Simulation summary

crystal; symmetry; theory; mixing enthalpy with respect to P-6m2 AlBNAs and P-6m2 AlBNP [meV atom⁻¹]
orthorhombic Al2B2N2AsP; Pmm2; PBE+D3(BJ); -5.168